## Sn2PTe [R-3m]
r2SCAN+rVV10 results
number of electrons in occupied 5s states per Sn atom: 1.7
band center ε_5s − E_F of occupied Sn states: -6.45 eV
number of electrons in occupied 5p states per Sn atom: 2.0
number of electrons in occupied 3p states per P atom: 3.7
band center ε_3p − E_F of occupied P states: -3.43 eV
number of electrons in occupied 5s states per Te atom: 1.8

## magnesium titanium oxide Mg3Ti9O20 [P1]
r2SCAN+U results
number of electrons in occupied 3d states per Ti atom: 1.9
centre of gravity of the occupied Ti 3d states with respect to the top of the valence band: -5.87 eV
number of electrons in occupied 2p states per O atom: 5.0
centre of gravity of the occupied O 2p states with respect to the top of the valence band: -5.37 eV

## Zr2CuGa2 intermetallic [C2/m]
DFT-r2SCAN results
number of electrons in occupied 4p states per Ga atom: 2.6
band center ε_4p − E_F of occupied Ga states: -2.48 eV

## sodium copper rhodium chloride Na2CuRhCl6 [R3]
DFT-r2SCAN results
number of electrons in occupied 3d states per Cu atom: 9.7
centre of gravity of the occupied Cu 3d states with respect to the top of the valence band: -0.88 eV
number of electrons in occupied 4d states per Rh atom: 7.7
centre of gravity of the occupied Rh 4d states with respect to the top of the valence band: -2.25 eV
number of electrons in occupied 3p states per Cl atom: 5.5
centre of gravity of the occupied Cl 3p states with respect to the top of the valence band: -3.31 eV

## gold antimonide AuSb3 [R-3m]
r2SCAN+rVV10 results
number of electrons in occupied 5d states per Au atom: 9.6
band center ε_5d − E_F of occupied Au states: -4.97 eV
number of electrons in occupied 5s states per Sb atom: 1.8
band center ε_5s − E_F of occupied Sb states: -9.25 eV
number of electrons in occupied 5p states per Sb atom: 3.2
band center ε_5p − E_F of occupied Sb states: -3.35 eV

## K3Cr4O16P [Cc]
DFT-r2SCAN results
number of electrons in occupied 2p states per O atom: 4.7
centre of gravity of the occupied O 2p states with respect to the top of the valence band: -2.13 eV

## K2TeS3 (potassium thiotellurite) [P21/c]
r2SCAN+rVV10 results
number of electrons in occupied 3p states per K atom: 6.0
centre of gravity of the occupied K 3p states with respect to the top of the valence band: -12.36 eV
number of electrons in occupied 5s states per Te atom: 1.8
centre of gravity of the occupied Te 5s states with respect to the top of the valence band: -11.36 eV
number of electrons in occupied 5p states per Te atom: 3.2
number of electrons in occupied 3p states per S atom: 4.9

## Tl2ThPo3 [C2/m]
r2SCAN+rVV10 results
number of electrons in occupied 6d states per Th atom: 2.4
centre of gravity of the occupied Th 6d states with respect to the top of the valence band: -2.41 eV
number of electrons in occupied 5f states per Th atom: 0.5
centre of gravity of the occupied Th 5f states with respect to the top of the valence band: -1.14 eV
number of electrons in occupied 6s states per Tl atom: 1.9
centre of gravity of the occupied Tl 6s states with respect to the top of the valence band: -5.02 eV

## hafnium zirconium palladium arsenide Hf2ZrPd4As4 [Pm]
DFT-r2SCAN results
number of electrons in occupied 5d states per Hf atom: 3.0
band center ε_5d − E_F of occupied Hf states: -3.18 eV
number of electrons in occupied 4d states per Zr atom: 3.1
band center ε_4d − E_F of occupied Zr states: -3.01 eV
number of electrons in occupied 4d states per Pd atom: 9.2
band center ε_4d − E_F of occupied Pd states: -3.72 eV

## Cr3Co3Te2O16 [Cm]
r2SCAN+U results
number of electrons in occupied 5p states per Te atom: 1.3
centre of gravity of the occupied Te 5p states with respect to the top of the valence band: -6.39 eV
number of electrons in occupied 2p states per O atom: 4.9
centre of gravity of the occupied O 2p states with respect to the top of the valence band: -3.54 eV

## Y6SiAs2S3 [C2/m]
DFT-r2SCAN results
number of electrons in occupied 4d states per Y atom: 2.0
number of electrons in occupied 3p states per Si atom: 3.2
band center ε_3p − E_F of occupied Si states: -1.89 eV
number of electrons in occupied 4s states per As atom: 1.5
band center ε_4s − E_F of occupied As states: -11.30 eV
number of electrons in occupied 4p states per As atom: 3.9

## CuSbO3F [P-1]
r2SCAN+U results
number of electrons in occupied 3d states per Cu atom: 9.2
centre of gravity of the occupied Cu 3d states with respect to the top of the valence band: -3.22 eV
number of electrons in occupied 5s states per Sb atom: 0.7
centre of gravity of the occupied Sb 5s states with respect to the top of the valence band: -8.67 eV
number of electrons in occupied 5p states per Sb atom: 1.1
centre of gravity of the occupied Sb 5p states with respect to the top of the valence band: -5.24 eV

## strontium tin oxide Sr7Sn3O2 [Cmmm]
DFT-r2SCAN results
number of electrons in occupied 5s states per Sn atom: 1.7
band center ε_5s − E_F of occupied Sn states: -6.72 eV
number of electrons in occupied 5p states per Sn atom: 4.1
band center ε_5p − E_F of occupied Sn states: -1.30 eV
number of electrons in occupied 2p states per O atom: 5.4
band center ε_2p − E_F of occupied O states: -4.14 eV

## Sc3BC3 [Cmcm]
DFT-r2SCAN results
number of electrons in occupied 3d states per Sc atom: 1.7
number of electrons in occupied 2p states per B atom: 2.3
number of electrons in occupied 2p states per C atom: 3.5
band center ε_2p − E_F of occupied C states: -2.82 eV

## thallium strontium manganese bromide TlSrMnBr5 [C2/c]
r2SCAN+U+rVV10 results
number of electrons in occupied 6s states per Tl atom: 2.0
centre of gravity of the occupied Tl 6s states with respect to the top of the valence band: -3.18 eV
number of electrons in occupied 6p states per Tl atom: 0.7
number of electrons in occupied 3d states per Mn atom: 5.2
centre of gravity of the occupied Mn 3d states with respect to the top of the valence band: -2.84 eV
number of electrons in occupied 4p states per Br atom: 5.6

## C17H17ClN2O3 [P-1]
r2SCAN+rVV10 results
number of electrons in occupied 2p states per N atom: 3.8
centre of gravity of the occupied N 2p states with respect to the top of the valence band: -4.77 eV
number of electrons in occupied 3p states per Cl atom: 5.1
centre of gravity of the occupied Cl 3p states with respect to the top of the valence band: -3.05 eV

## sodium thallium silver selenide NaTl2AgSe2 [Ibam]
r2SCAN+rVV10 results
number of electrons in occupied 6s states per Tl atom: 1.9
centre of gravity of the occupied Tl 6s states with respect to the top of the valence band: -4.88 eV
number of electrons in occupied 6p states per Tl atom: 1.1
number of electrons in occupied 4d states per Ag atom: 9.8
centre of gravity of the occupied Ag 4d states with respect to the top of the valence band: -3.64 eV
number of electrons in occupied 4p states per Se atom: 4.8

## CaTiVP3O12 [Cc]
r2SCAN+U results
number of electrons in occupied 3d states per Ti atom: 1.9
centre of gravity of the occupied Ti 3d states with respect to the top of the valence band: -5.79 eV
number of electrons in occupied 3d states per V atom: 3.0
centre of gravity of the occupied V 3d states with respect to the top of the valence band: -2.44 eV
number of electrons in occupied 3p states per P atom: 1.0
centre of gravity of the occupied P 3p states with respect to the top of the valence band: -6.96 eV

## CrAgP2O7 [P21/c]
r2SCAN+U results
number of electrons in occupied 2p states per O atom: 5.0
centre of gravity of the occupied O 2p states with respect to the top of the valence band: -4.04 eV

## yttrium bismuth ruthenium oxide Y3BiRu4O14 [R-3m]
DFT-r2SCAN results
number of electrons in occupied 4d states per Y atom: 1.1
centre of gravity of the occupied Y 4d states with respect to the top of the valence band: -4.79 eV
number of electrons in occupied 6s states per Bi atom: 1.8
centre of gravity of the occupied Bi 6s states with respect to the top of the valence band: -9.20 eV
number of electrons in occupied 6p states per Bi atom: 1.2
centre of gravity of the occupied Bi 6p states with respect to the top of the valence band: -5.40 eV

## Ba2CuTe2F2 [P-4m2]
r2SCAN+rVV10 results
number of electrons in occupied 5p states per Ba atom: 6.0
band center ε_5p − E_F of occupied Ba states: -12.62 eV
number of electrons in occupied 3d states per Cu atom: 9.7
band center ε_3d − E_F of occupied Cu states: -2.66 eV
number of electrons in occupied 5s states per Te atom: 1.8
band center ε_5s − E_F of occupied Te states: -10.49 eV

## C8H4Br3N [P21/c]
r2SCAN+rVV10 results
number of electrons in occupied 4p states per Br atom: 5.0
centre of gravity of the occupied Br 4p states with respect to the top of the valence band: -3.07 eV

## Sr2Pd4In3 intermetallic [Cmce]
DFT-r2SCAN results
number of electrons in occupied 4d states per Pd atom: 9.5
band center ε_4d − E_F of occupied Pd states: -3.00 eV
number of electrons in occupied 5s states per In atom: 1.3
band center ε_5s − E_F of occupied In states: -5.82 eV
number of electrons in occupied 5p states per In atom: 2.3
band center ε_5p − E_F of occupied In states: -2.61 eV

## Tl3Re2OBr10 [I4/mmm]
r2SCAN+rVV10 results
number of electrons in occupied 6s states per Tl atom: 2.0
centre of gravity of the occupied Tl 6s states with respect to the top of the valence band: -4.17 eV
number of electrons in occupied 6p states per Tl atom: 0.6
centre of gravity of the occupied Tl 6p states with respect to the top of the valence band: -2.89 eV
number of electrons in occupied 5d states per Re atom: 5.0
centre of gravity of the occupied Re 5d states with respect to the top of the valence band: -3.42 eV

## PdSbS [Pca21]
DFT-r2SCAN results
number of electrons in occupied 4d states per Pd atom: 9.1
band center ε_4d − E_F of occupied Pd states: -3.69 eV
number of electrons in occupied 5s states per Sb atom: 1.7
band center ε_5s − E_F of occupied Sb states: -9.48 eV
number of electrons in occupied 5p states per Sb atom: 2.9
band center ε_5p − E_F of occupied Sb states: -4.05 eV

## Y4MnGa12 [Im-3m]
DFT-r2SCAN results
number of electrons in occupied 4d states per Y atom: 2.3
band center ε_4d − E_F of occupied Y states: -2.62 eV
number of electrons in occupied 3d states per Mn atom: 5.7
band center ε_3d − E_F of occupied Mn states: -2.33 eV
number of electrons in occupied 4s states per Ga atom: 1.1
band center ε_4s − E_F of occupied Ga states: -6.27 eV

## scandium niobium carbide Sc5Nb2C5 [C2/m]
DFT-r2SCAN results
number of electrons in occupied 3d states per Sc atom: 1.8
number of electrons in occupied 4d states per Nb atom: 4.0
number of electrons in occupied 2p states per C atom: 3.4
band center ε_2p − E_F of occupied C states: -2.88 eV

## Mg4Au3Ga intermetallic [P4/mmm]
DFT-r2SCAN results
number of electrons in occupied 5d states per Au atom: 9.8
band center ε_5d − E_F of occupied Au states: -5.13 eV
number of electrons in occupied 4s states per Ga atom: 1.6
band center ε_4s − E_F of occupied Ga states: -6.05 eV
number of electrons in occupied 4p states per Ga atom: 2.9
band center ε_4p − E_F of occupied Ga states: -3.02 eV

## Ni2NbIn intermetallic [Fm-3m]
DFT-r2SCAN results
number of electrons in occupied 3d states per Ni atom: 8.9
band center ε_3d − E_F of occupied Ni states: -2.05 eV
number of electrons in occupied 4d states per Nb atom: 4.4
band center ε_4d − E_F of occupied Nb states: -2.83 eV
number of electrons in occupied 5s states per In atom: 1.1
band center ε_5s − E_F of occupied In states: -7.15 eV

## FrInS2O8 [C2/m]
DFT-r2SCAN results
number of electrons in occupied 5s states per In atom: 0.5
centre of gravity of the occupied In 5s states with respect to the top of the valence band: -7.22 eV
number of electrons in occupied 5p states per In atom: 0.8
centre of gravity of the occupied In 5p states with respect to the top of the valence band: -5.90 eV
number of electrons in occupied 3p states per S atom: 1.2
centre of gravity of the occupied S 3p states with respect to the top of the valence band: -5.96 eV

## Ti2Cu2Au [P4/mbm]
DFT-r2SCAN results
number of electrons in occupied 3d states per Ti atom: 3.0
band center ε_3d − E_F of occupied Ti states: -1.88 eV
number of electrons in occupied 3d states per Cu atom: 9.6
band center ε_3d − E_F of occupied Cu states: -3.77 eV
number of electrons in occupied 5d states per Au atom: 9.6
band center ε_5d − E_F of occupied Au states: -5.17 eV

## NbCrFe intermetallic [Amm2]
DFT-r2SCAN results
number of electrons in occupied 4d states per Nb atom: 4.3
band center ε_4d − E_F of occupied Nb states: -2.23 eV
number of electrons in occupied 3d states per Cr atom: 5.2
band center ε_3d − E_F of occupied Cr states: -1.98 eV
number of electrons in occupied 3d states per Fe atom: 6.7
band center ε_3d − E_F of occupied Fe states: -2.75 eV